First-principles data

Task: estimate the AM05 result for neutral hydrogen at an interstitial site (H_i) in InAl6P4As3 (space group R3m) (42-atom cell, from the pure elements) (remark: doubtful: it includes the strain energy of another functional's geometry).
Answer: E_f 1.65 eV

Q: What does DFT-LDA give for a neutral N interstitial in NbWGeSi3 (space group P4mm) (24-atom cell, from the pure elements) (remark: doubtful: it includes the strain energy of another functional's geometry)?
A: The E_f is 1.68 eV.

Task: estimate the HSE06 hybrid DFT result for a neutral molybdenum-on-tantalum antisite defect (MoTa) (next to 8 Ta) in Ta7Mo (space group P-1) (32-atom cell, Ta-rich) (remark: doubtful: it includes the strain energy of another functional's geometry).
Answer: E_f -0.07 eV

Q: What does DFT (PBEsol) give for a neutral platinum-on-tellurium antisite defect (PtTe) in Pt2BiTe3 (space group P-3m1) (36-atom cell, from the pure elements)?
A: The E_f is 1.51 eV.

Q: What does WC give for a neutral Al vacancy in Au4Al (space group I4/m) (25-atom cell, Au-rich) (remark: doubtful: it includes the strain energy of another functional's geometry)?
A: The E_f is 0.55 eV.

Task: estimate the HSE06 hybrid DFT result for a neutral missing palladium atom (VPd) (site 2 of 3) in Ba2Pd4AuSb3 (space group P-4m2) (30-atom cell, from the pure elements) (remark: doubtful: it includes the strain energy of another functional's geometry).
Answer: E_f 1.50 eV

Task: estimate the SOGGA result for a neutral magnesium-on-cadmium antisite defect (MgCd) (next to 3 S and 1 Se) in MgCd4S3Se2 (space group P1) (30-atom cell, from the pure elements) (remark: doubtful: it includes the strain energy of another functional's geometry).
Answer: E_f -1.39 eV

Q: What does DFT (PBEsol) give for a neutral missing hafnium atom (VHf) in Hf3Zr3TaN8 (space group R-3m) (30-atom cell, from the pure elements)?
A: The E_f is 4.50 eV.

Task: estimate the DFT-LDA result for a neutral N vacancy (site 4 of 7) in In2Ga6N7As (space group P3m1) (48-atom cell, from the pure elements) (remark: doubtful: it includes the strain energy of another functional's geometry).
Answer: E_f 3.59 eV

Task: estimate the r2SCAN+SOC result for a neutral missing zinc atom (VZn) in Sc4IrPt2Zn (space group R-3m) (32-atom cell, from the pure elements).
Answer: E_f 0.37 eV

Task: estimate the PBEsol+D3(BJ)-ATM result for a neutral nitrogen-on-carbon antisite defect (NC) in Nb2CN (space group P-6m2) (32-atom cell, from the pure elements).
Answer: E_f -1.73 eV

Q: What does r2SCAN meta-GGA give for a neutral W-on-Ta antisite (site 2 of 3) in Ta3W2Mo3P8 (space group Pm) (32-atom cell, from the pure elements)?
A: The E_f is 1.15 eV.